We ran DFT-r2SCAN on Sn(SO3)2 (space group P21/c, No. 14) and found that its highest phonon frequency ω_max is 1048 cm⁻¹, its maximum ωLO(Γ) is 1048 cm⁻¹, its arithmetic mean of the phonon frequencies is 439 cm⁻¹, its Debye characteristic temperature from the first moment of the phonon spectrum is 843 K, its largest phonon band gap is 142 cm⁻¹ and its E_ZPE is 81.7 meV per atom.